Calculated properties

NiPt2IrSi4 (space group No. 6), -3% biaxial strain in the (100) plane / LDA / density of states N(E) averaged over approximately EF ± 0.2 eV: 0.239 states/eV per atom / strain energy Es: 27.48 meV per atom / mean in-plane stress σ∥ (positive = tensile): -10.82 GPa
ZnCdMg2Se4 (space group No. 12) / PBEsol (remark: doubtful) / conduction-band effective mass: 0.23 m₀
AgLiF2 (space group No. 123) / PBEsol / average volume per atom: 13.0 Å^3/atom
Cu2NiRu (space group No. 160) / r2SCAN (remark: doubtful: it includes the strain energy of another functional's geometry) / formation enthalpy: 0.15 eV per atom